First-principles data

* HgSnAs2 [Cm]: HSEsol calculated band-gap energy 0.00 eV
* NiPtTe10 [C2/m], -2% biaxial strain in the (001) plane: HSE06 calculated band-gap energy 0.00 eV
* VSe (vanadium monoselenide) [P63/mmc], biaxially strained by +1.2% in the (10-10) plane: v2-sregTM (remark: not the ground state) calculated band-gap energy 0.00 eV
* HgZn4SeTe4 [Cm], at 6 GPa: HSE06 calculated band-gap energy 1.69 eV